Calculated properties

## tetragonal P42/nmc phase of Hf0.5Zr0.5O2 with Ga (3.12% of cation sites) and Sc (3.12% of cation sites), charge-balanced by vacancies on 1.56% of the O sublattice, no applied stress, one SQS realization with cell contents Hf15Zr15GaScO63
DFT-HSE06 results
remark: not checked against measurements; the tetragonal cell is distorted, and is tetragonal only on average
shortest lattice parameter of the pseudocubic cell: 5.067 Å
middle pseudocubic lattice parameter: 5.080 Å
longest pseudocubic lattice parameter: 5.181 Å